Calculated properties

AgLi<sub>2</sub>FrS<sub>2</sub> (C2/m) by PET-MAD-S 1.6 (machine-learned potential) (remark: doubtful: the cell and its end members may not have kept one structure) => excess enthalpy over a mechanical mixture of P-3m1 FrLi<sub>3</sub>S<sub>2</sub> and P-3m1 FrAg<sub>3</sub>S<sub>2</sub> -20.05 meV per atom